formula; space group; system; method; remark; quadrupole coupling eQVzz/h of ²⁷Al [MHz]; net spin on the atom (in its Voronoi cell) [electrons]
wurtzite aluminum nitride; -; Ti-Zr pair (Ti_Al–Zr_Al), charge +1, spin 1/2, about Cs symmetry, nucleus: Al with 4 N at 1.87 to 1.90 Å, 2.96 Å from the atom with the most spin, mean of 2 alike; PBEsol on HSE06 geometries; -; 3.92; 0.003
θ-Al2O3; C2/m; Si on Al's site next to Si on Al's site, charge +1, spin 1/2, on the Al site with 4 O at a mean 1.77 Å and the Al site with 4 O at a mean 1.77 Å, about Cs symmetry, nucleus: Al with 6 O at 1.86 to 2.06 Å, 3.43 Å from the atom with the most spin, mean of 2 alike; PBEsol on HSE06 geometries; this charge is never the stable one; 3.65; 0.008